compound  symmetry  case  functional  remark  result
silicon  Fd-3m  90° Shockley partial dislocation with an Ru interstitial, Burgers vector 1/6⟨112⟩, line along ⟨110⟩, glide plane (111), core structure: glide set, with the double-period reconstruction, one defect per 15.4 Å of line  HSE06 on r2SCAN geometries  the same calculation in r2SCAN missed its lab check  binding energy to the dislocation in charge state 0 (positive = attractive) 0.55 eV; binding energy to the dislocation in charge state +1 (positive = attractive) 0.68 eV; binding energy to the dislocation in charge state -1 (positive = attractive) 0.85 eV
SiC  F-43m  interstitial H at the C core of the 90° Shockley partial, Burgers vector 1/6⟨112⟩, line along ⟨110⟩, glide plane (111), core structure: glide set, with the double-period reconstruction, one defect per 12.3 Å of line  r2SCAN  this method missed its lab check in Si  binding energy to the dislocation (positive = attractive) at a Fermi level 0.52 eV above the VBM 1.28 eV; binding energy to the dislocation (positive = attractive) at a Fermi level 1.72 eV above the VBM 1.66 eV
gallium arsenide  F-43m  O_As at the Ga core of the perfect 60° dislocation, Burgers vector 1/2⟨110⟩, line along ⟨110⟩, glide plane (111), core structure: glide set, with a 5/7 ring and a single period, one defect per 16.0 Å of line  HSE06 on r2SCAN geometries  the same calculation in r2SCAN missed its lab check in Si; includes the potential of a charged line, which depends on the cell  binding energy to the dislocation (positive = attractive) at a Fermi level 0.17 eV above the VBM 1.01 eV; binding energy to the dislocation (positive = attractive) at a Fermi level 1.08 eV above the VBM 2.10 eV